r2SCAN+rVV10 predicts that CmTe2O5Br (I4/mmm) has a V/N of 15.0 A^3/atom.

DFT-r2SCAN predicts that NiPu2O8 (C2/m, No. 12) has a V/N of 12.2 A^3/atom.

r2SCAN+rVV10 predicts that C19H15NO2S (P-1, No. 2) has a V/N of 9.7 A^3/atom.

DFT-r2SCAN gives Ba2Ag2Au4Al (I4/mmm, No. 139) a V/N of 24.3 A^3/atom.